hafnium monosilicide (Fm-3m) | LDA | computed bandgap 0.00 eV
rhombohedral CuLaO3, -1% equibiaxial strain in (0001) | v2-sregTM | computed bandgap 0.00 eV
Nb2Ta5 (I4/mmm) | PBEsol | density of states within about 0.2 eV of the Fermi energy 1.340 states/eV per atom
NiCr3Ta2 (R-3m) | r2SCAN-L | density of states within about 0.2 eV of the Fermi energy 1.366 states/eV per atom
Pd4FeMn3 (P4/mmm) | HSE06 (remark: not the ground state; doubtful: it includes the strain energy of another functional's geometry) | formation energy -0.53 eV atom⁻¹
Ga3Zn4MnY2 (P-4m2) | PBEsol | lowest Γ-point phonon frequency excluding acoustic modes (imaginary reported as negative) 67.57 cm^-1
La4GeTeSe2 (I4/mmm) | HSE06 | density of states within about 0.2 eV of the Fermi energy 0.315 states/eV per atom
Al3NbW2Ag2 (Pmm2), at 3 GPa | r2SCAN+D3(BJ) | density of states within about 0.2 eV of the Fermi energy 0.435 states/eV per atom
niobium diselenide (Pa-3) | LDA | bulk modulus 118 GPa [experimental value: NbSe2 (P63/mmc): bulk modulus 41 GPa]
nitrogen dioxide (P-1), external pressure of 4.5 GPa | HSE06+D3 | computed bandgap 3.88 eV
Pu2Co (P-62m), +2.4% biaxial strain in the (0001) plane | r2SCAN (remark: doubtful: it relaxed to a cell whose proportions differ from the given one's by over 8%) | net magnetic moment μ 3.55 μ_B/atom
ZrNbHfS6 (R3) | HSE06 (remark: doubtful: it includes the strain energy of another functional's geometry) | formation energy -1.44 eV atom⁻¹
LaCoAuGa2 (P4/nmm) | rVV10 | volume per atom 19.8 A^3/atom
Pt2CoFe3 (P2/m), ε_biax = -3.6% in the (010) plane, all other strains zero | r2SCAN | net magnetic moment μ 1.88 μ_B/atom
Al3WMo2O12 (C2/m) | PBEsol | formation energy -2.53 eV atom⁻¹
Ni4Pd2FeMn (P4/mmm), ε_biax = +1% in the (001) plane, all other strains zero | PBEsol | avg. NN distance rNN 2.563 angstrom | smallest first-neighbour distance of nickel 2.553 angstrom | longest center-to-vertex distance in the Ni coordination polyhedron 2.601 angstrom